{"formula": "amorphous In-Ga-O with In:Ga = 2:1", "case": "In atom (bonded to 7 O; 2.73 Å from the defect) at interstitial H (charge +1; as a hydroxyl; nearest metals In at 2.5 Å, In at 2.6 Å, In at 2.7 Å, In at 2.7 Å and Ga at 3.2 Å)", "xc": "r2SCAN", "remark": "not checked against measurements; a learned potential made the glass; without the cell's charged background, about 0.2 eV higher per unit of positive charge; with the core hole its sign may differ", "initial-state ΔBE(In 1s) vs. the In mean in the defect-free film [eV]": -0.06, "defect-induced initial-state shift in the In 1s binding energy of the same atom [eV]": -0.03}
{"formula": "a-InGaZnO (In:Ga:Zn = 2:3:1)", "case": "In atom (bonded to 6 O; 3.66 Å from the defect) at interstitial H (charge -1; as a hydroxyl; nearest metals Ga at 2.5 Å, In at 2.7 Å, In at 2.8 Å, In at 3.0 Å and Ga at 3.0 Å)", "xc": "r2SCAN", "remark": "not checked against measurements; a learned potential made the glass; it may ionize in a larger cell; metals trap two of the electrons, and in HSE06 such forms are almost never as stable as charge +1; without the cell's charged background, about 0.2 eV higher per unit of positive charge; with the core hole its sign may differ", "initial-state ΔBE(In 1s) vs. the In mean in the defect-free film [eV]": 0.12, "defect-induced initial-state shift in the In 1s binding energy of the same atom [eV]": 0.04}
{"formula": "amorphous In-Zn-O with In:Zn = 5:1", "case": "In atom (bonded to 5 O; 3.81 Å from the defect) at an O vacancy with one H 2.3 Å away (charge -1; as H on metal; the missing O was bonded to 1 In and 2 Zn; the metals nearest to the vacant site are Zn at 1.5 Å, Zn at 1.6 Å, In at 1.8 Å, In at 3.0 Å and In at 3.7 Å)", "xc": "r2SCAN", "remark": "not checked against measurements; a learned potential made the glass; it may ionize in a larger cell; metals trap two of the electrons, and in HSE06 such forms are almost never as stable as charge +1; without the cell's charged background, about 0.2 eV higher per unit of positive charge; with the core hole its sign may differ", "initial-state ΔBE(In 1s) vs. the In mean in the defect-free film [eV]": 0.08, "defect-induced initial-state shift in the In 1s binding energy of the same atom [eV]": 0.06}
{"formula": "a-InGaZnO (In:Ga:Zn = 5:1:6)", "case": "In atom (bonded to 5 O; 3.31 Å from the defect) at an O vacancy holding two H (charge 0; as two H on metals; the missing O was bonded to 1 In and 2 Zn; nearest metals Zn at 1.9 Å, In at 2.1 Å, Zn at 2.1 Å, Zn at 2.8 Å and Zn at 3.0 Å)", "xc": "r2SCAN", "remark": "not checked against measurements; a learned potential made the glass; includes a lasting rearrangement of the glass; with the core hole its sign may differ", "initial-state ΔBE(In 1s) vs. the In mean in the defect-free film [eV]": -0.31, "defect-induced initial-state shift in the In 1s binding energy of the same atom [eV]": 0.05}